First-principles data

Formula	Space group	Case	Theory	Result
auricupride (AuCu3)	-	scandium-for-copper substitution, 1 in 24	r2SCAN	average DOS within approximately ±0.4 eV of the Fermi level 0.302 states/eV per atom
MgZnPt6	Fm-3m	-	PBEsol	ΔHf -0.44 eV per atom
(110)-oriented In2V2O7 surface	C2/m, No. 12	10.3 Å film	PBEsol	ionisation energy 5.60 eV
TaRh4Al5	P4/mmm, No. 123	-	r2SCAN	length of lattice vector a 2.953 Å; c 15.89 Å